{"compound": "AlInSb2", "space_group": "#156", "system": "(11-20) face, film 9.1 angstroms in thickness", "method": "GGA-PBEsol", "remark": "doubtful: it includes the strain energy of another functional's geometry", "surface energy per unit area [J/m^2]": 0.45}
{"compound": "tripotassium phosphide", "space_group": "#194", "system": "(0001) face, film 15.2 angstroms in thickness", "method": "PET-OMat-S (machine-learned potential)", "surface energy per unit area [J/m^2]": 0.19}